crystal  system  method  remark  shortest Ni-Si distance from the solute [Å]  shortest Ni-Ti distance from the solute [Å]  shortest Ni-O distance from the solute [Å]  Bader charge of the Ni solute [e]  Voronoi volume of the Ni solute [Å³]
Ni_Ti at the coherent C54-TiSi$_{2}$(001)/O-terminated SiO$_{2}$(0001) (α-quartz) interface  most stable site, one solute atom per 0.59 nm², matched at 1:1 surface cells, rotated by 0.1°, SiO2 strained by -2.9% and -3.4%, with a the shortest axis and c the longest  r2SCAN  an idealized interface, with no sites tried inside the SiO2  2.24  2.88  2.88  -0.45  13.5